DFT results

Compound	Symmetry	System	Theory	Remark	Result
La2Pt4AlGe3	P-4m2	neutral Pt vacancy (site 3 of 3), 30-atom cell	HSE	-	density of electronic states g(E) within roughly 0.4 eV on either side of the Fermi level 0.446 states/eV per atom
Au4In3Sb3	P3m1, trigonal	-	DFT-LDA	-	density of electronic states g(E) within roughly 0.4 eV on either side of the Fermi level 0.365 states/eV per atom
PtPd5Cu6	Cmmm, orthorhombic	-	r²SCAN	-	density of electronic states g(E) within roughly 0.4 eV on either side of the Fermi level 1.044 states/eV per atom
Mn2NiAs	F-43m	-	r²SCAN	-	density of electronic states g(E) within roughly 0.4 eV on either side of the Fermi level 0.496 states/eV per atom; spin polarization ratio near the Fermi energy 37.53 %; largest on-site spin moment 3.350 μB
Sn2Ge3	Cm	neutral Ge vacancy (next to 3 Ge and 1 Sn), 30-atom cell	WC	doubtful: a label or description may not fit the structure that was computed	density of electronic states g(E) within roughly 0.4 eV on either side of the Fermi level 0.243 states/eV per atom
MnAu5In	P4/mmm, tetragonal	-	HSE	-	density of electronic states g(E) within roughly 0.4 eV on either side of the Fermi level 0.305 states/eV per atom; spin polarization ratio near the Fermi energy -6.99 %; largest on-site spin moment 4.609 μB
MnAl5	P2_1/m, monoclinic	-	HSE	-	density of electronic states g(E) within roughly 0.4 eV on either side of the Fermi level 0.336 states/eV per atom
LaPt2Zn3	P6/mmm, hexagonal	Ni substituting for Zn (NiZn), site fraction 1/18	GGA-PBEsol	-	density of electronic states g(E) within roughly 0.4 eV on either side of the Fermi level 0.471 states/eV per atom
PdNiGe	P4/nmm	Si substituting for Ge, 1 in 8	r²SCAN	-	density of electronic states g(E) within roughly 0.4 eV on either side of the Fermi level 0.208 states/eV per atom
Ti5Nb2C6N	P1	neutral N-on-C antisite (site 4 of 6), 28-atom cell	GGA-PBEsol	-	density of electronic states g(E) within roughly 0.4 eV on either side of the Fermi level 0.302 states/eV per atom
Ca5AuZn4	P4/mmm, tetragonal	-	HLE17	-	density of electronic states g(E) within roughly 0.4 eV on either side of the Fermi level 0.731 states/eV per atom
Sc3ZnGa2	P4/mmm	neutral Ga vacancy, 24-atom cell	HSE	-	density of electronic states g(E) within roughly 0.4 eV on either side of the Fermi level 0.475 states/eV per atom